Compound & Symmetry & System & Method & Remark & Result & expt. \\
\hline
HfTaSi & - & (100)-oriented slab, about 11 Å thick, orientation given in the ordered crystal's axes, with zirconium in place of the outermost tantalum & DFT (PBEsol) & - & work function 3.83 eV & - \\
YNb$_2$Al$_4$ & I4/mmm & neutral Al antisite on the Nb site (Al$_{\mathrm{Nb}}$), periodic cell with 28 atoms & HISS & doubtful: the average over energy may be far from the value at the Fermi level itself, and can even change the other way & density of states within about 0.4 eV of the Fermi level 0.402 states/eV per atom & - \\
Cu$_2$SnTe$_2$S & Cc & - & DFT (PBEsol) & - & density 5.948 g/cm³; mean distance to the nearest neighbour 2.393 Å; lattice constant a 7.108 Å; lattice constant b 12.43 Å; lattice constant c 7.152 Å; β of the conventional cell 109.5 ° & - \\
CsRbNbCl$_4$Br$_2$ & I$\bar{4}$m2 & - & SG4 & - & density of states within about 0.4 eV of the Fermi level 0.810 states/eV per atom; energy of mixing from Rb2NbCl4Br2 and Cs2NbCl4Br2 in the I4/mmm structure 1.386 meV/atom & - \\
NbNi8 & - & (100) film, about 11 Å thick ({110} on the underlying cubic axes) & DFT (r2SCAN) & - & density of states within about 0.2 eV of the Fermi level 0.872 states/eV per atom; spin polarisation near the Fermi level -68.15 %; largest spin moment on one atom 0.957 μB & - \\
NaReF$_6$ (001) surface & Fm$\bar{3}$m & t$_{film}$ = 12.6 Å & hybrid DFT (HSE06) & doubtful & theoretical band gap 1.21 eV & - \\
1T-HfS2 & P-3m1 & sheet, 2 layers & r²SCAN+D3(BJ) & - & theoretical smallest direct gap 2.389 eV & - \\
MnFe2Ge & F-43m & - & PET-OMat-S (machine-learned potential) & - & formation energy -0.06 eV/atom & - \\
CsAgTeS$_3$ (001) surface & P2$_1$/c & t$_{film}$ = 12.2 Å & DFT (PBEsol) & - & mean distance to the nearest neighbour 2.566 Å; distance between the film's outermost nuclei 13.10 Å; shortest distance between two atoms 2.311 Å & - \\
CsIBrF & I4/mmm & - & DFT-LDA & - & formation energy -1.70 eV/atom & - \\
Mg2ZrTi & P4mm & (110) surface, 8.4 Å film & WC & - & density of states within about 0.2 eV of the Fermi level 1.161 states/eV per atom & - \\
CsNa$_2$F$_3$ & Immm & O substitutional on F (O$_{\mathrm{F}}$) (6-fold site), 1 out of 15 & r²SCANh & doubtful & theoretical widest gap near the Fermi level 3.184 eV & - \\
ordered Mg$_{0.5}$Cd$_{0.25}$Zn$_{0.25}$Te & Amm2 & Cu substitutional on Cd (Cu$_{\mathrm{Cd}}$), 1 out of 4 & DFT (PBEsol) & doubtful & net spin moment of the cell 0.066 μB; largest spin moment on one atom 0.015 μB & - \\
ordered TiAgCuAl$_{0.25}$Ga$_{0.75}$ & P$\bar{4}$3m & - & TM & doubtful: it includes the strain energy of another functional's geometry & formation energy -0.12 eV/atom & - \\
BiAlPt2Zr2 & I-42d, #122 & - & PET-MAD-S 1.6 (machine-learned potential) & - & bulk modulus 131 GPa & - \\
monoclinic yttrium oxide (001) surface & C2/m & t$_{film}$ = 14.0 Å & hybrid DFT (HSE06) & - & mean distance to the nearest neighbour 2.188 Å; distance between the film's outermost nuclei 12.95 Å; shortest distance between two atoms 2.017 Å & - \\
Sc$_3$NiAl$_5$ & P$\bar{6}$2m & - & SevenNet-l3i5 (machine-learned potential) & - & formation energy -0.56 eV/atom & - \\
In$_2$GaTe$_3$ & C2/m & - & DFT (PBEsol) & - & volume 27.7 Å³/atom & - \\
RuTl2Cl2Br4 & C2/m, No. 12 & (001) slab, 11.7 Å thick layer & DFT (r2SCAN) & - & surface energy 0.09 J/m2 & - \\
ordered ScPtGa$_{1.5}$Al$_{0.5}$ (010) surface & Cm & t$_{film}$ = 4.2 Å & r²SCAN+SOC & - & work function 4.35 eV & - \\
coesite (silica) & C2/c & - & DFT (PBEsol) & - & theoretical band gap 5.61 eV & SiO2 (phase not stated): band gap 9.0 eV (indirect) \\
BaH2SiP4O14 & P-1 & Ge substituting for P (site 2 of 2), 1 in 8 & hybrid DFT (HSE06) & - & lattice constant a 4.690 Å; lattice constant b 6.742 Å; lattice constant c 9.266 Å; mean distance from the doped site to its 4 nearest neighbours 1.740 Å; change in volume per atom 2.295 % & - \\
CoNi$_3$B$_4$ & Cm & - & DFT (r2SCAN) & - & volume 7.8 Å³/atom & - \\
Sr$_2$Zn$_3$Ga$_5$ & P$\bar{4}$m2 & neutral Zn vacancy defect (Vac$_{\mathrm{Zn}}$) (4-fold site), vs. pure elements, 30 atoms/cell & r²SCAN+D3(BJ)-ATM & - & formation energy 1.02 eV & - \\
Ta$_2$MnFe (110) surface & P4/mmm & t$_{film}$ = 8.6 Å & rVV10 & - & net magnetic moment 0.20 μB/atom & - \\
KTaO3 & Pm-3m & Pb substituting for K, 1 in 8 & DFT (r2SCAN) & doubtful & substitution energy 2.64 eV & - \\
Mn$_2$Ti$_3$O$_8$ & C2/m & - & DFT (PBEsol) & not the ground state & formation energy -2.59 eV/atom & - \\
Cu$_7$In$_6$ & R$\bar{3}$m & - & DFT (r2SCAN) & - & volume 16.5 Å³/atom & - \\
TaWN & P3m1 & (11-20) surface, 7.6 Å film & DFT (PBEsol) & - & work function 4.09 eV & - \\
MnGa$_4$ & R$\bar{3}$m & Cu substitutional on Mn (Cu$_{\mathrm{Mn}}$), 1 out of 6 & DFT (PBEsol) & - & lattice constant a 7.823 Å; lattice constant c 4.790 Å; mean distance from the doped site to its 8 nearest neighbours 2.414 Å; change in volume per atom 0.821 % & - \\
Hf$_7$PdN$_8$ & Cm & near configuration & hybrid DFT (HSE06) & - & density of states within about 0.4 eV of the Fermi level 0.179 states/eV per atom & - \\
cubic gallium nitride & - & neutral N interstitial (N$_{\mathrm{i}}$), supercell of 32 atoms, under gallium-rich conditions & DFT (PBEsol) & - & formation energy 5.98 eV & - \\